Computed values

Calculations on a 2D slab of I2Mg (+1.6% in-plane uniaxial strain perpendicular to the shortest lattice vector, other dimensions fixed) with PBEsol yield an EA of 2.8 eV.
With LDA, we obtain for MoS4Se4W3 (Pm) (remark: doubtful: it includes the strain energy of another functional's geometry) a ΔH_f of -0.8 eV per atom.
Calculations on Na3S3Sb (R3c) with PET-OMAD-S (machine-learned potential) yield a ΔH_f of -0.9 eV per atom.
With AM05, we obtain for ordered HgS0.5Te0.5 (P3m1) (-1% equibiaxial strain in (0001)) a mean atomic volume of 31 Å^3/atom.